Calculated properties

According to r²SCAN ΔSCF on r²SCAN+rVV10 geometries, a surface Si atom (bonded to 3 Si, and to Cl of the adsorbate; 0.5 Å below the adsorbate-free surface's top heavy atom) beside intact adsorbed SiMe3Cl on bare Si(100), with buckled dimers (p(2×2)) (coverage 0.85 per nm²) (remark: its lab check passed, but had no case like this; at best metastable, as a reacted form is lower) has a Si 2p3/2 core-electron binding energy (CEBE) from the adsorbate-free substrate's vacuum level on a scale anchored to one measured line of 105.06 eV, a Si 2p3/2 core-level shift with respect to the substrate line of 0.81 eV, a Si 2p3/2 BE shift from the substrate line (initial-state part only) of 0.83 eV and a relaxation contribution to the Si 2p3/2 chemical shift with respect to the substrate peak of -0.02 eV.